crystal, space group, system, method, remark, result
ilmenite-type MnTiO3, -, -, PBEsol, not the ground state, magnetic moment 1.00 μB/atom
ordered Mg0.75Cd0.125Zn0.125O, P4/mmm, +2% uniaxial strain parallel to [001], PBEsol, -, volume 10.1 Å³/atom
FeSe, -, "sheet, -1.6% biaxial strain in its plane", PBE, doubtful; without LO-TO splitting, highest zone-center phonon 338 cm-1
MoS2, -, sheet, rev-vdW-DF2, -, calculated band gap 1.71 eV
monoclinic Cr3Te4, -, spin-unpolarized, r²SCAN, doubtful: it includes the strain energy of another functional's geometry, energy relative to the ferromagnetic start 1520 meV per Cr atom
AgNO3, R-3c, in the NaNO3 lattice, HSE06@PBE, -, calculated smallest direct gap 3.141 eV
V4C, Pm-3m, -, PET-MAD-S 1.6 (machine-learned potential), -, formation energy -0.16 eV/atom
Al3AsSb2, P-4m2, -, AM05, -, hole mass (harmonic mean over directions) 0.177 m_e
ZrSi5C3Ge3, P3m1, -, PBEsol, -, volume 14.6 Å³/atom
ordered Si0.5Ge0.25Sn0.25, R3m, "biaxially strained by -3.6% in the (0001) plane, cell otherwise fixed", GFN1-xTB (tight binding), -, "energy relative to the unstrained cell 37.76 meV/atom; mean in-plane stress, positive in tension -7.274 GPa"
ordered Cd0.75Zn0.25Te0.5Se0.5, Amm2, "uniaxial [001] strain of -3.6%, laterally clamped", PBEsol, -, electron effective mass 0.06 m_e
ordered GaP0.5Sb0.5, P3m1, "(0001) biaxial strain, ε = -2%", PBE, -, lattice constant a 4.049 Å; lattice constant c 6.886 Å; density 4.963 g/cm³; mean distance to the nearest neighbour 2.449 Å; shortest distance from P to its first shell of neighbours 2.386 Å; longest distance from P to its first shell of neighbours 2.450 Å
AuAsF4, Cmmm, -, PBE, -, volume 17.8 Å³/atom
K4Cd2CS2, P4/mmm, under 0.5 GPa pressure, PBE, -, lattice constant a 4.969 Å; lattice constant c 9.976 Å; density 3.083 g/cm³; mean distance to the nearest neighbour 2.880 Å; shortest distance from S to its first shell of neighbours 3.074 Å; longest distance from S to its first shell of neighbours 3.085 Å
CaF2, Pmc2_1, -, PBEsol, -, energy relative to the fluorite structure 189.4 meV/atom
L12 MgAg3, Pm-3m, -, TPSS, -, bulk modulus 90 GPa
Zn4Se3S, Pm-3m, -, PBE, -, density of states within about 0.2 eV of the Fermi level 0.258 states/eV per atom
PtPb2, I4/mcm, -, LDA, -, volume 22.7 Å³/atom
CrHfCN, P4/mmm, -, HSE06, -, calculated band gap 0.00 eV
Ag6GeWS8, Pm, -, PBEsol, -, volume 21.8 Å³/atom
ordered Sn0.5Si0.5O2, P2_1, -, PBEsol, -, lattice constant a 5.255 Å; lattice constant b 8.854 Å; lattice constant c 5.291 Å; density 3.246 g/cm³; mean distance to the nearest neighbour 1.677 Å; β of the conventional cell 118.9 °
Sr2TiMnO6, P4/mmm, -, PBEsol, not the ground state, lattice constant a 3.849 Å; lattice constant c 7.635 Å; density 5.490 g/cm³; mean distance to the nearest neighbour 2.056 Å; shortest distance from Ti to its first shell of neighbours 1.925 Å; longest distance from Ti to its first shell of neighbours 1.955 Å
Mg2CdZn5Se8, R3m, -, PET-OMat-S (machine-learned potential), -, formation energy -0.82 eV/atom
Hf3S4Se2, P-3m1, -, rVV10, -, volume 23.7 Å³/atom